Simulation summary

Q: What does r2SCAN+rVV10 give for a neutral As vacancy (site 2 of 6) in InAl7As8 (space group Pmm2) (32-atom cell) (remark: doubtful)?
A: The M_tot per cell is 1 μB.